First-principles data

Crystal  Space group  Theory  Result
ScZrAuIn  P4mm  r2SCAN  bulk modulus 101 GPa
La<sub>2</sub>TiIr<sub>4</sub>Si<sub>3</sub>  P-4m2  r2SCAN  states at the Fermi level 0.47 per eV per atom